Task: estimate the r2SCAN result for a substitutional Li impurity at the vanadium site in corundum-type vanadium trioxide (1 out of 16).
Answer: average DOS within approximately ±0.4 eV of the Fermi level 0.429 states/eV per atom, near-EF spin polarization 99.36 %, cell spin magnetic moment 28 μ_B and largest on-site spin moment 1.661 μ_B

Task: estimate the r2SCAN result for tetragonal Zr5Ru4Cu (110) in P4/mmm (film thickness 9.1 Å).
Answer: average DOS within approximately ±0.2 eV of the Fermi level 0.755 states/eV per atom

Task: estimate the HSE06 result for a neutral Y vacancy in D03 Mg3Y in Fm-3m (32-atom cell).
Answer: average DOS within approximately ±0.4 eV of the Fermi level 0.392 states/eV per atom

Task: estimate the PBEsol result for a substitutional Sb impurity at the Pt site in moncheite (platinum ditelluride) (1 out of 9) (remark: doubtful: it relaxed to a cell whose proportions differ from the given one's by over 8%).
Answer: average DOS within approximately ±0.4 eV of the Fermi level 0.405 states/eV per atom